Relaxed structures from a DFT study of GaMe3 adsorbed on Si(100)-(2×1), with one Br on each dimer atom

They can include metastable forms and reference structures, such as a clean host or a free molecule. Learned potentials proposed many of the starting structures, and made any amorphous part.

A slab (Br8C3GaH25Si56), relaxed in r2SCAN+rVV10 with the first 32 atoms held:
93
Lattice="10.8715 0 0 0 10.8715 0 0 0 32" pbc="T T F"
H 0.806 0.806 5.004
H 6.24 0.804 5
H 1.912 1.912 5.004
H 7.349 1.914 5
H 3.524 3.524 5.004
H 8.958 3.522 5
H 4.63 4.63 5.004
H 10.067 4.632 5
H 0.804 6.24 5
H 6.242 6.242 5.004
H 1.914 7.349 5
H 7.348 7.348 5.004
H 3.522 8.958 5
H 8.959 8.959 5.004
H 4.632 10.067 5
H 10.066 10.066 5.004
Si 0 0 5.927
Si 5.436 0 5.927
Si 2.718 2.718 5.927
Si 8.154 2.718 5.927
Si 0 5.436 5.927
Si 5.436 5.436 5.927
Si 2.718 8.154 5.927
Si 8.154 8.154 5.927
Si 4.077 1.359 7.286
Si 9.513 1.359 7.286
Si 1.359 4.077 7.286
Si 6.795 4.077 7.286
Si 4.077 6.795 7.286
Si 9.513 6.795 7.286
Si 1.359 9.513 7.286
Si 6.795 9.513 7.286
Si 8.132 0.022 8.644
Si 5.458 2.696 8.641
Si 10.85 2.74 8.643
Si 8.175 5.415 8.643
Si 2.696 5.458 8.644
Si 0.022 8.132 8.642
Si 5.414 8.176 8.643
Si 2.74 10.849 8.642
Si 1.36 1.359 9.921
Si 4.08 4.077 9.921
Si 6.795 6.795 9.923
Si 9.513 9.51 9.921
Si 6.793 1.36 10.078
Si 9.512 4.078 10.077
Si 1.358 6.796 10.078
Si 4.077 9.513 10.078
Si 2.722 2.716 11.24
Si 5.437 5.436 11.245
Si 8.154 8.153 11.245
Si 0.002 10.868 11.24
Si 5.435 0.001 11.476
Si 8.151 2.721 11.474
Si 10.869 5.439 11.474
Si 2.718 8.155 11.476
Si 9.574 1.29 12.714
Si 4.012 1.426 12.728
Si 1.429 4.016 12.714
Si 6.73 4.145 12.73
Si 4.142 6.729 12.724
Si 9.445 6.86 12.73
Si 6.861 9.448 12.724
Si 1.293 9.578 12.728
Si 2.211 0.507 13.936
Si 0.505 2.213 13.906
Si 4.933 3.223 13.938
Si 3.223 4.931 13.934
Si 7.646 5.944 13.946
Si 5.936 7.654 13.934
Si 10.367 8.657 13.938
Si 8.659 10.367 13.934
Br 8.146 0.019 16.031
Br 5.442 2.708 16.035
Br 10.809 2.782 15.989
Br 2.699 5.444 16.031
Br 0.011 8.148 16.036
Br 5.401 8.189 16.022
Br 2.689 0.029 16.051
Br 8.148 5.442 16.05
H 10.641 10.707 17.944
H 2.893 2.959 17.953
H 9.32 3.04 18.833
H 10.584 4.289 18.831
C 0.237 0.053 18.907
C 2.678 2.47 18.906
H 3.359 1.623 19.009
Ga 0.79 1.935 18.958
H 1.073 10.236 19.036
C 10.291 3.322 19.245
H 2.896 3.194 19.695
H 10.362 10.718 19.678
H 10.157 3.459 20.323

A slab (Br8C3GaH25Si56), relaxed in r2SCAN+rVV10 with the first 32 atoms held:
93
Lattice="10.8715 0 0 0 10.8715 0 0 0 32" pbc="T T F"
H 0.806 0.806 5.004
H 6.24 0.804 5
H 1.912 1.912 5.004
H 7.349 1.914 5
H 3.524 3.524 5.004
H 8.958 3.522 5
H 4.63 4.63 5.004
H 10.067 4.632 5
H 0.804 6.24 5
H 6.242 6.242 5.004
H 1.914 7.349 5
H 7.348 7.348 5.004
H 3.522 8.958 5
H 8.959 8.959 5.004
H 4.632 10.067 5
H 10.066 10.066 5.004
Si 0 0 5.927
Si 5.436 0 5.927
Si 2.718 2.718 5.927
Si 8.154 2.718 5.927
Si 0 5.436 5.927
Si 5.436 5.436 5.927
Si 2.718 8.154 5.927
Si 8.154 8.154 5.927
Si 4.077 1.359 7.286
Si 9.513 1.359 7.286
Si 1.359 4.077 7.286
Si 6.795 4.077 7.286
Si 4.077 6.795 7.286
Si 9.513 6.795 7.286
Si 1.359 9.513 7.286
Si 6.795 9.513 7.286
Si 8.132 0.022 8.641
Si 5.458 2.696 8.644
Si 10.849 2.741 8.643
Si 8.175 5.415 8.643
Si 2.696 5.458 8.641
Si 0.022 8.132 8.644
Si 5.415 8.175 8.643
Si 2.74 10.85 8.642
Si 1.358 1.36 9.92
Si 4.077 4.081 9.921
Si 6.795 6.794 9.924
Si 9.509 9.512 9.92
Si 6.797 1.358 10.078
Si 9.512 4.078 10.079
Si 1.36 6.793 10.078
Si 4.077 9.512 10.077
Si 10.867 0.002 11.238
Si 2.716 2.723 11.239
Si 5.435 5.437 11.247
Si 8.153 8.154 11.246
Si 8.154 2.718 11.476
Si 0 5.436 11.476
Si 2.721 8.15 11.474
Si 5.439 10.869 11.474
Si 9.578 1.293 12.727
Si 4.016 1.43 12.712
Si 1.425 4.011 12.727
Si 6.728 4.141 12.726
Si 4.145 6.731 12.732
Si 9.449 6.862 12.726
Si 6.858 9.444 12.731
Si 1.286 9.573 12.712
Si 2.214 0.502 13.899
Si 0.508 2.208 13.938
Si 4.928 3.224 13.937
Si 3.22 4.934 13.938
Si 7.656 5.934 13.934
Si 5.947 7.644 13.949
Si 10.365 8.662 13.938
Si 8.655 10.37 13.937
Br 8.136 0.023 16.031
Br 5.43 2.707 16.038
Br 2.697 5.449 16.032
Br 8.198 5.394 16.018
Br 0.011 8.171 16.04
Br 2.814 10.785 15.968
Br 0.042 2.684 16.056
Br 5.461 8.141 16.058
H 10.715 0.085 18.045
H 2.893 2.867 17.969
H 4.626 10.769 18.685
H 3.564 9.345 18.762
C 2.431 2.584 18.918
Ga 2.159 0.64 18.961
H 1.502 3.146 19.021
C 0.355 10.742 18.987
H 0.362 9.66 19.129
C 3.738 10.347 19.16
H 3.116 2.895 19.711
H 10.63 0.321 19.785
H 3.96 10.235 20.227

A slab (Br8C3GaH25Si56), relaxed in r2SCAN+rVV10 with the first 32 atoms held:
93
Lattice="10.8715 0 0 0 10.8715 0 0 0 32" pbc="T T F"
H 0.806 0.806 5.004
H 6.24 0.804 5
H 1.912 1.912 5.004
H 7.349 1.914 5
H 3.524 3.524 5.004
H 8.958 3.522 5
H 4.63 4.63 5.004
H 10.067 4.632 5
H 0.804 6.24 5
H 6.242 6.242 5.004
H 1.914 7.349 5
H 7.348 7.348 5.004
H 3.522 8.958 5
H 8.959 8.959 5.004
H 4.632 10.067 5
H 10.066 10.066 5.004
Si 0 0 5.927
Si 5.436 0 5.927
Si 2.718 2.718 5.927
Si 8.154 2.718 5.927
Si 0 5.436 5.927
Si 5.436 5.436 5.927
Si 2.718 8.154 5.927
Si 8.154 8.154 5.927
Si 4.077 1.359 7.286
Si 9.513 1.359 7.286
Si 1.359 4.077 7.286
Si 6.795 4.077 7.286
Si 4.077 6.795 7.286
Si 9.513 6.795 7.286
Si 1.359 9.513 7.286
Si 6.795 9.513 7.286
Si 8.132 0.022 8.644
Si 5.458 2.696 8.641
Si 10.85 2.74 8.643
Si 8.175 5.415 8.643
Si 2.696 5.458 8.644
Si 0.022 8.132 8.641
Si 5.414 8.175 8.643
Si 2.741 10.849 8.642
Si 1.36 1.358 9.921
Si 4.08 4.077 9.92
Si 6.794 6.795 9.924
Si 9.512 9.509 9.921
Si 6.792 1.361 10.078
Si 9.512 4.077 10.077
Si 1.358 6.798 10.078
Si 4.077 9.513 10.079
Si 2.723 2.716 11.239
Si 5.436 5.435 11.246
Si 8.154 8.153 11.246
Si 0.002 10.867 11.239
Si 5.435 0.001 11.477
Si 8.15 2.721 11.474
Si 10.868 5.44 11.473
Si 2.717 8.155 11.476
Si 9.573 1.288 12.711
Si 4.011 1.425 12.729
Si 1.431 4.018 12.71
Si 6.73 4.146 12.732
Si 4.14 6.729 12.725
Si 9.443 6.858 12.731
Si 6.862 9.45 12.725
Si 1.293 9.58 12.729
Si 2.206 0.512 13.94
Si 0.501 2.219 13.897
Si 4.934 3.221 13.938
Si 3.224 4.929 13.937
Si 7.641 5.948 13.949
Si 5.932 7.658 13.932
Si 10.37 8.654 13.936
Si 8.663 10.365 13.937
Br 8.167 0.012 16.041
Br 5.449 2.696 16.034
Br 10.771 2.82 15.961
Br 2.712 5.418 16.04
Br 0.023 8.126 16.027
Br 5.387 8.204 16.014
Br 2.666 0.044 16.061
Br 8.119 5.454 16.06
H 10.701 10.605 17.974
H 2.735 2.65 18.114
H 8.793 2.632 18.546
H 9.753 4.109 18.771
C 0.261 0.061 18.923
Ga 0.404 2.019 18.946
C 2.156 2.9 19.007
H 1.225 10.437 19.044
C 9.62 3.077 19.104
H 2.078 3.986 19.07
H 10.461 10.591 19.715
H 2.728 2.545 19.869
H 9.32 3.11 20.156

A slab (Br8C3GaH25Si56), relaxed in r2SCAN+rVV10 with the first 32 atoms held:
93
Lattice="10.8715 0 0 0 10.8715 0 0 0 32" pbc="T T F"
H 0.806 0.806 5.004
H 6.24 0.804 5
H 1.912 1.912 5.004
H 7.349 1.914 5
H 3.524 3.524 5.004
H 8.958 3.522 5
H 4.63 4.63 5.004
H 10.067 4.632 5
H 0.804 6.24 5
H 6.242 6.242 5.004
H 1.914 7.349 5
H 7.348 7.348 5.004
H 3.522 8.958 5
H 8.959 8.959 5.004
H 4.632 10.067 5
H 10.066 10.066 5.004
Si 0 0 5.927
Si 5.436 0 5.927
Si 2.718 2.718 5.927
Si 8.154 2.718 5.927
Si 0 5.436 5.927
Si 5.436 5.436 5.927
Si 2.718 8.154 5.927
Si 8.154 8.154 5.927
Si 4.077 1.359 7.286
Si 9.513 1.359 7.286
Si 1.359 4.077 7.286
Si 6.795 4.077 7.286
Si 4.077 6.795 7.286
Si 9.513 6.795 7.286
Si 1.359 9.513 7.286
Si 6.795 9.513 7.286
Si 8.133 0.021 8.643
Si 5.458 2.696 8.643
Si 10.85 2.74 8.642
Si 8.176 5.414 8.643
Si 2.696 5.458 8.643
Si 0.022 8.132 8.643
Si 5.415 8.176 8.641
Si 2.74 10.85 8.644
Si 1.358 1.36 9.922
Si 4.078 4.079 9.921
Si 6.796 6.798 9.921
Si 9.513 9.513 9.923
Si 6.795 1.358 10.077
Si 9.514 4.076 10.078
Si 1.359 6.795 10.078
Si 4.078 9.51 10.077
Si 0 0.001 11.245
Si 2.717 2.721 11.241
Si 5.436 5.44 11.24
Si 8.155 8.155 11.246
Si 8.155 2.716 11.473
Si 0 5.436 11.476
Si 2.719 8.152 11.476
Si 5.438 10.867 11.474
Si 9.575 1.29 12.727
Si 4.005 1.417 12.715
Si 1.423 4.011 12.727
Si 6.732 4.146 12.716
Si 4.143 6.727 12.727
Si 9.445 6.857 12.726
Si 6.861 9.445 12.73
Si 1.294 9.577 12.724
Si 2.209 0.507 13.933
Si 0.5 2.214 13.934
Si 4.931 3.217 13.907
Si 3.225 4.926 13.937
Si 7.647 5.94 13.94
Si 5.938 7.648 13.938
Si 10.371 8.653 13.933
Si 8.662 10.361 13.941
Br 2.75 0.025 16.031
Br 5.54 2.713 15.993
Br 10.854 2.732 16.03
Br 2.742 5.416 16.049
Br 8.162 5.44 16.041
Br 0.045 8.133 16.022
Br 5.417 8.177 16.03
Br 8.164 10.858 16.049
H 5.55 10.726 17.76
H 2.508 2.953 17.988
C 5.085 10.861 18.741
H 4.235 10.179 18.806
C 2.711 2.465 18.945
H 6.966 2.88 18.922
Ga 4.58 1.876 18.968
H 5.756 4.177 18.993
H 2.006 1.64 19.052
C 6.006 3.177 19.35
H 5.826 10.568 19.488
H 2.521 3.201 19.729
H 6.141 3.24 20.434

A slab (Br8C3GaH25Si56), relaxed in r2SCAN+rVV10 with the first 32 atoms held:
93
Lattice="10.8715 0 0 0 10.8715 0 0 0 32" pbc="T T F"
H 0.806 0.806 5.004
H 6.24 0.804 5
H 1.912 1.912 5.004
H 7.349 1.914 5
H 3.524 3.524 5.004
H 8.958 3.522 5
H 4.63 4.63 5.004
H 10.067 4.632 5
H 0.804 6.24 5
H 6.242 6.242 5.004
H 1.914 7.349 5
H 7.348 7.348 5.004
H 3.522 8.958 5
H 8.959 8.959 5.004
H 4.632 10.067 5
H 10.066 10.066 5.004
Si 0 0 5.927
Si 5.436 0 5.927
Si 2.718 2.718 5.927
Si 8.154 2.718 5.927
Si 0 5.436 5.927
Si 5.436 5.436 5.927
Si 2.718 8.154 5.927
Si 8.154 8.154 5.927
Si 4.077 1.359 7.286
Si 9.513 1.359 7.286
Si 1.359 4.077 7.286
Si 6.795 4.077 7.286
Si 4.077 6.795 7.286
Si 9.513 6.795 7.286
Si 1.359 9.513 7.286
Si 6.795 9.513 7.286
Si 8.132 0.022 8.643
Si 5.457 2.697 8.643
Si 10.85 2.74 8.642
Si 8.176 5.414 8.643
Si 2.696 5.458 8.643
Si 0.022 8.132 8.641
Si 5.414 8.176 8.642
Si 2.74 10.85 8.643
Si 1.359 1.359 9.921
Si 4.076 4.077 9.923
Si 6.795 6.797 9.921
Si 9.515 9.512 9.92
Si 6.794 1.361 10.077
Si 9.514 4.076 10.078
Si 1.358 6.796 10.078
Si 4.078 9.512 10.078
Si -0.001 0.002 11.241
Si 2.715 2.719 11.245
Si 5.435 5.438 11.242
Si 8.153 8.157 11.24
Si 8.157 2.715 11.475
Si 0 5.438 11.476
Si 2.716 8.155 11.476
Si 5.439 10.869 11.475
Si 9.568 1.276 12.725
Si 4.01 1.421 12.722
Si 1.424 4.013 12.729
Si 6.731 4.145 12.719
Si 4.139 6.728 12.726
Si 9.445 6.863 12.722
Si 6.879 9.46 12.725
Si 1.291 9.58 12.726
Si 2.206 0.511 13.934
Si 0.491 2.212 13.923
Si 4.937 3.217 13.924
Si 3.227 4.925 13.938
Si 7.646 5.945 13.933
Si 5.944 7.659 13.911
Si 10.347 8.677 13.919
Si 8.646 10.381 13.989
C 8.266 10.773 15.788
H 7.509 0.685 15.861
Br 2.71 0.02 16.048
Br 5.504 2.698 16.017
Br 10.778 2.703 16.017
Br 2.713 5.429 16.042
Br 8.144 5.435 16.036
Br 5.437 8.224 16.011
Br 10.867 8.164 16.032
H 9.19 0.242 16.262
H 7.907 9.866 16.281
H 5.777 0.062 17.951
H 10.591 0.156 18.376
Ga 8.116 0.436 18.841
Br 8.129 2.764 18.775
H 6.317 9.492 18.841
C 6.314 10.582 18.834
H 9.89 9.475 18.889
C 9.889 10.551 19.061
H 5.78 0.073 19.714
H 10.232 10.746 20.079

The free adsorbate (C3GaH9), relaxed in r2SCAN+rVV10:
13
C3GaH9
Ga 0.015 -0.015 0.009
C -0.53 -1.894 -0.107
H -1.364 -2.112 0.563
H 0.286 -2.584 0.106
H -0.88 -2.1 -1.123
C -1.353 1.37 0.25
H -2.305 1.091 -0.203
H -1.041 2.336 -0.148
H -1.535 1.504 1.321
C 1.898 0.508 -0.134
H 2.151 1.271 0.605
H 2.583 -0.332 -0.021
H 2.075 0.955 -1.117
